Computed values

Q: What does r²SCAN give for the (1 0 0) surface plane of Zr₆RuO (zirconium ruthenium oxide) (#2)?
A: The work function Φ is 3.22 eV.